* rock-salt ZrC, (001) surface plane, 14.1 Å film: LDA near-Fermi-level density of states (DOS, window half-width ≈ 0.2 eV) 0.135 states/eV per atom
* In4Sb3As in P-43m, neutral As-on-Sb antisite, 32-atom cell, from the pure elements: SevenNet-0 (machine-learned potential) formation energy -0.19 eV
* CoPtSi₂ in Pmn2₁: PW91 near-Fermi-level density of states (DOS, window half-width ≈ 0.2 eV) 0.210 states/eV per atom
* Ti₄PdPtNi₂Si₄ in Pm: PBE near-Fermi-level density of states (DOS, window half-width ≈ 0.4 eV) 0.508 states/eV per atom, formation energy referenced to the Pmc21 phases of Ti₂PtNiSi₂ and Ti₂PdNiSi₂ -0.054 meV atom⁻¹
* SnGe in P3m1, In substituting for Sn (site 2 of 4), under +1% of biaxial strain in the (0001) plane, 6.25% In: LDA (remark: doubtful) net spin magnetic moment per cell 0.000 Bohr magnetons, largest on-site spin moment 0.000 Bohr magnetons
* SnGeSi₁₀ in Cm, neutral missing Si atom (site 8 of 10), 36-atom cell: PBEsol average outward movement of the atoms coordinating the defect site -0.166 angstrom, max. displacement of host atoms 0.374 angstrom
* SOD-MgO, (001) surface plane, 6.6 Å film: PBE γ_surf 2.19 J m-2 [experiment: MgO (Fm-3m): surface energy 1.2 J/m² ((001) face, extrapolated to 0 K, cleavage or contact angle)]
* ordered AlP₀.₇₅As₀.₂₅ in Cm: PBE+D3(BJ) hole conductivity effective mass (directional harmonic mean) 0.323 mₑ